{"formula": "MgHfZrZn", "sg": "P4mm", "case": "W(Hf), substituted fraction x = 1/8", "xc": "BEEF-vdW", "remark": "doubtful: it includes the strain energy of another functional's geometry", "substitution energy E_sub [eV]": 1.14}
{"formula": "La4Ti3O12", "sg": "R-3", "case": "Au(Ti) (site 1 of 2), substituted fraction x = 1/6", "xc": "rMS-RPBEl", "remark": "doubtful: it includes the strain energy of another functional's geometry", "substitution energy E_sub [eV]": 10.57}
{"formula": "B4C", "sg": "Cm", "case": "Ga(C) (site 1 of 3), substituted fraction x = 1/12", "xc": "vdW-DF-cx", "remark": "doubtful: it includes the strain energy of another functional's geometry", "substitution energy E_sub [eV]": 3.60}
{"formula": "Zr5Sb3Se", "sg": "P63/mcm", "case": "N(Se), substituted fraction x = 1/4", "xc": "PET-OMAD-S (machine-learned potential)", "substitution energy E_sub [eV]": -0.82}
{"formula": "ordered Ta0.5Nb0.5C", "sg": "P-3m1", "case": "B(C) (next to 4 Nb and 1 Ta), substituted fraction x = 1/16", "xc": "rev-vdW-DF2", "remark": "doubtful: it includes the strain energy of another functional's geometry", "substitution energy E_sub [eV]": 0.49}
{"formula": "CaPdSi", "sg": "P21/c", "case": "In substituting for Pd, 1 in 8", "xc": "DFT-r2SCAN", "substitution energy E_sub [eV]": 1.64}
{"formula": "PtAg3", "sg": "Pm-3m", "case": "Au substituting for Ag, 1 in 24", "xc": "AM05", "remark": "doubtful: it includes the strain energy of another functional's geometry", "substitution energy E_sub [eV]": -0.10}
{"formula": "Cd6S5Se", "sg": "P2/m", "case": "P substituting for S (site 3 of 3), 1 in 10", "xc": "MACE-MPA-0 (machine-learned potential)", "substitution energy E_sub [eV]": 1.70}
{"formula": "L12 MnNi3", "case": "Re(Ni), substituted fraction x = 1/24", "xc": "mBEEF", "remark": "doubtful: it includes the strain energy of another functional's geometry", "substitution energy E_sub [eV]": 1.09}
{"formula": "Sr5In3", "sg": "Fmmm", "case": "Sn(In) (site 1 of 3), substituted fraction x = 1/12", "xc": "N12", "remark": "doubtful: it includes the strain energy of another functional's geometry", "substitution energy E_sub [eV]": -0.72}
{"formula": "TaAl2", "sg": "Pnma", "case": "Mn substituting for Ta, 1 in 8", "xc": "DFT-HSE06", "substitution energy E_sub [eV]": 0.80}
{"formula": "HfZrMoRh", "sg": "F-43m", "case": "Fe substituting for Rh, 1 in 8", "xc": "DFT-PBEsol", "substitution energy E_sub [eV]": 1.63}
{"formula": "Ta5VPt2", "sg": "P-4m2", "case": "Ni substituting for Pt, 1 in 8", "xc": "DFT-r2SCAN", "substitution energy E_sub [eV]": 1.56}
{"formula": "VMoMn4", "sg": "F-43m", "case": "Fe substituting for Mn, 1 in 16", "xc": "DFT-r2SCAN", "substitution energy E_sub [eV]": 0.21}
{"formula": "AgAlS2", "sg": "P3m1", "case": "Hg(Al), substituted fraction x = 1/9", "xc": "MACE-MPA-0+D3(BJ) (machine-learned potential)", "substitution energy E_sub [eV]": 3.35}
{"formula": "TeSe2", "case": "Cl substituting for Se in a sheet, 1 in 24", "xc": "DFT-HSE06", "remark": "doubtful: it includes the strain energy of another functional's geometry", "substitution energy E_sub [eV]": -0.09}
{"formula": "Ba5Ag2Sn", "sg": "Fmmm", "case": "Zn(Ag), substituted fraction x = 1/8", "xc": "DFT-HSE06", "substitution energy E_sub [eV]": 0.19}
{"formula": "Mg5CuO6", "sg": "C2/m", "case": "Fe substituting for Cu, 1 in 4", "xc": "DFT-PBEsol", "substitution energy E_sub [eV]": -1.36}
{"formula": "GeS2", "sg": "P42/nmc", "case": "Bi(S), substituted fraction x = 1/16", "xc": "DFT (LDA)", "remark": "doubtful: it includes the strain energy of another functional's geometry", "substitution energy E_sub [eV]": 1.41}
{"formula": "Y2PdAs2", "sg": "P63mc", "case": "Ni(Pd), substituted fraction x = 1/8", "xc": "DFT-r2SCAN", "substitution energy E_sub [eV]": 0.35}
{"formula": "LaCoNi", "sg": "P-6m2", "case": "Zn(Co), substituted fraction x = 1/8", "xc": "DFT-PBEsol", "substitution energy E_sub [eV]": -0.43}
{"formula": "MoIrSi", "sg": "Pnma", "case": "Ga(Si), substituted fraction x = 1/8", "xc": "DFT (LDA)", "remark": "doubtful: it includes the strain energy of another functional's geometry", "substitution energy E_sub [eV]": 1.57}
{"formula": "Fe5Al8", "sg": "I-43m", "case": "Mn substituting for Al (12-fold site), 1 in 16", "xc": "SevenNet-0 (machine-learned potential)", "substitution energy E_sub [eV]": 0.34}
{"formula": "orthorhombic Cd2SnO4", "case": "H(O) (4-fold site), substituted fraction x = 1/16", "xc": "DFT-r2SCAN", "substitution energy E_sub [eV]": 4.38}